DFT results

RaBe2P2 (100) (I4/mmm), 11.3 Å thick film; PBEsol; E_vac − E_CBM 3.56 eV
CsBiSTe (R3m), neutral Te vacancy, 28-atom cell, from the pure elements; r²SCAN+D3(BJ); defect formation energy 2.02 eV
LaScPd2 (110) (P4/mmm), 7.2 Å thick film; PBEsol; surface energy σ 1.01 J/m^2
YPtAl (Pnma), (010) surface, 6.6 Å film; vdW-DF2 (remark: doubtful: it includes the strain energy of another functional's geometry); surface energy σ 1.20 J/m^2